Computed values

[Boltzmann equation in r²SCAN] Zn2SnSiSb4 [I-4]: ratio of the best direction's lattice thermal conductivity to the worst's at 300 K by the Boltzmann equation in r2SCAN = 1.14, lattice thermal conductivity in its worst direction at 300 K by the Boltzmann equation in r2SCAN = 11.29 W/(m K), mean width of the phonons, as a share of their frequency, in r2SCAN at 300 K = 0.7 %, mean lattice thermal conductivity at 300 K by the Boltzmann equation in r2SCAN = 12.36 W/(m K)
[Boltzmann equation in r²SCAN] MnCr2S4 [C2/m] (remark: without scattering by spins): ratio of the best direction's lattice thermal conductivity to the worst's at 300 K by the Boltzmann equation in r2SCAN = 2.48, lattice thermal conductivity in its worst direction at 300 K by the Boltzmann equation in r2SCAN = 3.48 W/(m K), mean lattice thermal conductivity at 300 K by the Boltzmann equation in r2SCAN = 5.85 W/(m K)